Within r²SCAN+U, Li5VSi2O8 in C2, #5 is found to have a formation energy of -2.67 eV/atom.
Within PBEsol, ScZr3 in Pm-3m is found to have a formation energy of 0.02 eV/atom.